- the intermediate in the aqueous oxidation of the Si-H bond of Si(OH)3-H by H2O2 with NH3, 3 further explicit waters, etchant at 1 mol/L, its parts already together, multistep oxidation; at this point: adduct: ωB97M-V/SMD//B3LYP-D4 Wiberg index of the scissile Si–H bond to the leaving group 0.78, IAO atomic charge at the Si centre 1.61 e, IAO charge on the leaving H -0.26 e
- transition state in the aqueous oxidation of the Si-H bond of SiH(OH)2-H by H2O2, 3 further explicit waters, etchant at 1 mol/L, one-step oxidation; at this point: Si-O forms, H-O forms, Si-H breaks and O-O breaks: ωB97M-V/SMD//B3LYP-D4 Wiberg index of the scissile Si–H bond to the leaving group 0.68, IAO atomic charge at the Si centre 1.39 e, IAO charge on the leaving H -0.21 e, WBI of the forming Si–O bond 0.41